| Crystal | System | Functional | Remark | Smallest bond length between Rh of the adsorbate and Si of the surface [Å] | Nearest-neighbor distance from adsorbate Rh to surface Rh [Å] | Smallest bond length between Cl of the adsorbate and Rh of the surface [Å] | Length of the Rh–Cl bond in the adsorbed state [Å] |
|---|---|---|---|---|---|---|---|
| RhCl/RhSi(011) (MnP-type, b < a < c setting, Si-terminated) with 7.6 Cl/nm² preadsorbed | A = 1.58 nm² | rev-vdW-DF2 | the surface itself rearranges; the layer rearranges into a higher form than its reference, and a lower one may exist | 2.24 | 2.62 | 2.67 | 2.27 |